First-principles data

GGA-PBEsol run on Nb₂Cr₃Si (#194), aluminum incorporated on the silicon sublattice, 1 in 6 finished: D(E) averaged from about 0.4 eV below to about 0.4 eV above E_F = 0.615 states/eV per atom
HSEsol run on Cs2CeI6 (Fm-3m), (111) surface, 13.6 Å film finished: CBM depth below vacuum = 4.52 eV
HISS run on MgTi₄O₈ (001) (#216), 8.4 Å film (remark: doubtful: it includes the strain energy of another functional's geometry) finished: surface energy γ = 0.68 J/m²
r²SCAN run on ScPt₆In (#123) finished: lattice constant a = 4.005 Å, cell parameter along the c axis = 7.990 Å, density = 17.23 g/cm3, mean NN distance = 2.812 Å, mean separation ⟨d⟩ between platinum and its 12 closest neighbors = 2.830 Å
SCAN+rVV10 run on BaRu₂O₆ (100) (#55), 6.0 Å film finished: D(E) averaged from about 0.2 eV below to about 0.2 eV above E_F = 0.497 states/eV per atom
r²SCAN run on TiTaRu4Al2 (P4/mmm) finished: lattice constant a = 4.318 Å, cell parameter along the c axis = 6.103 Å
r²SCAN run on Mg₅Ag₆Al (#12), neutral magnesium-on-silver antisite defect (next to 6 Ag, 2 Al and 6 Mg), 24-atom cell finished: D(E) averaged from about 0.4 eV below to about 0.4 eV above E_F = 0.261 states/eV per atom
HSE run on SrVCoP₂ (100) (#119), 3.8 Å film finished: max. atomic spin moment m_s = 1.985 Bohr magnetons
rMS-RPBEl run on GaAlB₂N₄ (#156), lead incorporated on the gallium sublattice (site 2 of 2), 12.5% Pb finished: net μ_spin per cell = 1 Bohr magnetons, max. atomic spin moment m_s = 0.288 Bohr magnetons
PET-OMat-S (machine-learned potential) run on HfZrInAl (#99), neutral native hafnium interstitial, 32-atom cell, from the pure elements finished: defect formation energy = 4.08 eV
GGA-PBEsol run on Co₂Zn₂Ga (100) (#127), 11.8 Å film finished: D(E) averaged from about 0.2 eV below to about 0.2 eV above E_F = 0.598 states/eV per atom, spin polarisation of the electronic states near the Fermi level = -33.94 %, max. atomic spin moment m_s = 1.228 Bohr magnetons
r²SCAN+rVV10 run on TiCr2 (Fd-3m) finished: D(E) averaged from about 0.4 eV below to about 0.4 eV above E_F = 0.584 states/eV per atom
PET-OMat-S (machine-learned potential) run on Ta5Ru7 (P-3m1) finished: bulk modulus B = 246 GPa
MACE-MPA-0 (machine-learned potential) run on WCoPt₂ (#139) finished: Hill shear modulus = 132.9 GPa, Hill-averaged Young's modulus = 345.5 GPa, elastic stiffness coefficient c11 = 401.5 GPa, elastic stiffness coefficient c12 = 231.6 GPa, elastic stiffness coefficient c13 = 213.2 GPa, elastic stiffness coefficient c33 = 470.2 GPa
r²SCAN run on Mg2GaAl3O8 (R3m), F substituting for O (next to 3 Al and 1 Mg), 1 in 32 finished: theoretical widest band gap in the vicinity of the Fermi level = 4.157 eV, theoretical occupied-unoccupied gap = 0.000 eV
optB88-vdW run on Pd₃Cu₃Ga₂ (#47), neutral palladium-on-gallium antisite defect, 32-atom cell finished: D(E) averaged from about 0.4 eV below to about 0.4 eV above E_F = 0.271 states/eV per atom